DFT results

The (101) surface of Fe5 Ga1 Ti4 (P4/mmm) (11.4 Å thick film) was studied in r²SCAN+rVV10 (remark: doubtful: it includes the strain energy of another functional's geometry), where its E_surf equals 2.7 J m-2. Within PET-MAD-S 1.6 (machine-learned potential), the (001) surface of Al1 Se8 W4 (F-43m) (15.2 Å thick film) is found to have an E_surf of 0.5 J m-2. Within DFT-PBEsol, the (010) surface of MgBi2O4 (C2/m) (5.0 Å film) is found to have an E_surf of 1.0 J m-2. Within DFT-PBEsol, the (001) surface of Cl1 Cs1 F2 (Pnnm) (9.7 Å thick film) is found to have an E_surf of 0.1 J m-2. The (100) surface of Nb2 Ta2 Ti1 (C2/m) (6.7 Å thick film) was studied in r²SCAN+SOC, where its E_surf equals 2.9 J m-2. The (100) surface of Co1 Rh2 Sb1 (I4/mmm) (3.9 Å thick film) was studied in PET-OMat-S (machine-learned potential), where its E_surf equals 1.5 J m-2. Within DFT-PBEsol, the (110) surface of Al2 S1 Se2 (Imm2) (10.8 Å thick film) is found to have an E_surf of 0.5 J m-2. Within SevenNet-0 (machine-learned potential), the (11-20) surface of Co6PdNi (P3m1) (6.3 Å film) is found to have an E_surf of 2.0 J m-2. Within PBEsol+D3(BJ), the (100) surface of Mg2CuInS4 (I-42m) (11.2 Å film) (remark: doubtful: it includes the strain energy of another functional's geometry) is found to have an E_surf of 1.5 J m-2. The (110) surface of V5Ir4Pt (P4/mmm) (7.7 Å film) was studied in DFT-r2SCAN, where its E_surf equals 3.2 J m-2. The (100) surface of Ge2 O1 Sc4 (I4/mmm) (4.1 Å thick film) was studied in r²SCAN+rVV10, where its E_surf equals 1.4 J m-2. The (010) surface of Mg1 O3 Zn2 (Cc) (4.8 Å thick film) was studied in DFT-HSE06, where its E_surf equals 1.2 J m-2.